Computed values

LiNbO3-type ZnSnO3 [R3c] by a search for hops corrected in HSE06 (with a learned potential, which alone relaxed some or all structures) → energy barrier for interstitial hydrogen migration in three dimensions with the HSE06 hybrid functional 0.861 eV